DFT results

## S3ScY (space group Cmcm), (011) slab
r²SCAN results
ionization potential (IP): 6.38 eV

## Mo8N12Na3 (space group C2/m)
r²SCAN results
heat of formation: -0.59 eV/atom

## As6Be3Ge2Si (space group Fdd2), interstitial H (H_i)
the study of a defect in HSE06 (with r2SCAN+rVV10's lattice and size correction) results
donor level below the CBM (HSE06): 0.64 eV
EA − E_VBM of the defect (HSE06): 0.78 eV
deepest defect level from the nearest band edge (HSE06): 0.64 eV
formation energy of interstitial H⁺ at the valence band maximum (HSE06, relative to H2 gas): 1.44 eV

## ordered Ga0.25Al0.75Sb (space group I-42m)
the study of doping limits (r2SCAN+rVV10, against HSE06's band edges) results
n-type doping limit below the conduction band minimum: -0.08 eV
Fermi-level limit for hole doping, measured upward from the top of the valence band: -0.59 eV

## Ba2InO5Y (space group Ima2)
r²SCAN results
volume per atom: 17.9 Å³/atom

## Be4CdTe5 (space group P-4m2), interstitial H (H_i)
r2SCAN+rVV10, against HSE06's band edges results
deepest defect level measured from the nearest band edge: 0.58 eV
position of the defect's donor level below E_CBM: 1.72 eV
EA − EV: 0.58 eV
formation energy of interstitial H⁺ with the Fermi level at the valence band maximum: 1.42 eV

## monticellite (calcium magnesium orthosilicate)
r²SCAN results
heat of formation: -3.22 eV/atom
experiment: formation enthalpy -2251 kJ/mol (monticellite, 298 K)

## Cu6Fe2S8Sn (space group P-4m2)
r²SCAN results
heat of formation: -0.46 eV/atom

## Al2N2Ti (space group P-6m2)
r²SCAN results
net spin moment: 0.00 Bohr magnetons per atom

## AsSi3Ta2 (space group P3112)
r²SCAN results
r²SCAN adsorption energy of H: -0.30 eV
r²SCAN adsorption energy of S: -2.11 eV
E_ads(H) − E_ads(S) (r2SCAN): 1.81 eV

## Pd9Rh3Y4 (space group Pm-3m), interstitial B (B_i)
r²SCAN results
Eb of one added B atom: 3.23 eV
lattice volume expansion due to a single boron interstitial: 4.5 Å³
B-induced change in net cell magnetic moment (one atom added): 3.85 μB

## CoSi2TcTh (space group I-4m2), (105) slab, NSP calculation
r²SCAN results
surface energy σ: 1.77 J/m2